Simulation summary

Within PET-OMat-S (machine-learned potential), Sr₂Ag₂MgO₂Se₂ in I4/mmm is found to have a modulus of rigidity (Hill average) of 37.64 GPa, a polycrystalline Young's modulus (Hill) of 94.89 GPa, a single-crystal elastic constant C11 of 126.1 GPa, a single-crystal elastic constant C12 of 63.12 GPa, a single-crystal elastic constant C13 of 37.28 GPa and a single-crystal elastic constant C33 of 86.82 GPa.
the barium strontium titanium oxide BaSr₂Ti₃O₉ in P3̄m1 was studied in GGA-PBEsol, where its formation energy per atom equals -3.3 eV atom⁻¹.